Compound	Symmetry	Case	Method	Remark	Result	experimental value
4H-Ge	P63/mmc	+2% biaxial strain in the (0001) plane	PET-OMAD-S (machine-learned potential)	without LO-TO splitting	highest optical phonon frequency at Γ 276 cm^-1	unstrained Ge (diamond, Fd-3m): highest zone-centre phonon = 300.7 cm⁻¹ (single crystal, 298 K, Raman scattering)
Pb2ZrNbO6	P4/mmm	at 8 GPa	r²SCAN	-	relative change in volume ΔV/V0 -3.966 %	-
O3-CoLiO2	-	under uniaxial strain of +4.5% in the [0001] direction	PBEsol	doubtful	average high-frequency dielectric constant 8.589; static refractive index n(0) averaged over directions 2.931	-
ordered Ta0.25Nb0.75N	P-6m2, hexagonal	-	PET-OMAD-S (machine-learned potential)	-	formation energy -1.35 eV/atom	-
hawleyite (CdS)	-	-	PBEsol	-	unit cell dimension a 5.824 Å; crystallographic density Dx 4.857 g/cc; average distance from each atom to its closest neighbor 2.522 Å; shortest Cd nearest-neighbor distance 2.522 Å	a = 5.82 Å (zincblende, synthetic), density = 4.87 g/cm³ (zincblende, 300 K)
CdO	Fm-3m, cubic	under an applied pressure of 8 GPa	LDA	-	density of states within about 0.2 eV of the Fermi energy 0.035 states/eV per atom	-
AlYLa2O6	P4/mmm, tetragonal	-	AM05	-	computed E_gap 1.79 eV	-
ordered Hf0.6Zr0.4N	C2/m, monoclinic	under uniaxial strain of -2% in the [100] direction	PET-MAD-S 1.6 (machine-learned potential)	-	energy difference ΔE with respect to the unstrained lattice 3.876 meV per atom; longitudinal stress in uniaxial tension (+) or compression (−) -5.219 GPa	-
ordered Ge0.5Si2.5N4	Pm, monoclinic	-2% biaxial strain parallel to (001)	GFN1-xTB (tight binding)	-	volume 11.3 Å^3/atom	-
TaPbS2	P63/mmc	-	r²SCAN	-	formation energy -1.03 eV/atom	-
Zn2CaP2	P-3m1, trigonal	+1% biaxial strain parallel to (0001)	PBEsol+D3(BJ)	-	me* 0.32 m_e	-
ordered Ga0.75Al0.25As	I-42m, tetragonal	biaxially strained by +1.5% in the (100) plane, cell otherwise fixed	GFN1-xTB (tight binding)	-	frequency of the lowest Γ-point optical mode (negative values denote imaginary frequencies) 63.20 cm^-1	-
BeK4P2	R-3m, rhombohedral	-	PBE	-	frequency of the lowest Γ-point optical mode (negative values denote imaginary frequencies) 55.00 cm^-1	-
YAlO3	R-3	-	LDA	-	direction-averaged hole mass mh (harmonic mean) 1.597 m_e; Voigt–Reuss–Hill shear modulus 73.12 GPa; polycrystalline Young's modulus (Hill) 194.4 GPa; elastic stiffness c11 318.8 GPa; elastic stiffness c12 170.2 GPa	-
HfTa2C3	Immm, orthorhombic	-	PET-OMAD-S (machine-learned potential)	-	Voigt–Reuss–Hill shear modulus 162.1 GPa; polycrystalline Young's modulus (Hill) 408.2 GPa; Voigt-Reuss-Hill Poisson ratio ν_VRH 0.259; speed of sound (longitudinal, polycrystalline) 5.943 km s⁻¹; vt (polycrystal) 3.388 km s⁻¹; Debye temperature from elastic wave velocities 499.6 K	-
Sn2LaKO6	P4/mmm, tetragonal	-	PBE	doubtful	direction-averaged hole mass mh (harmonic mean) 2.436 m_e	-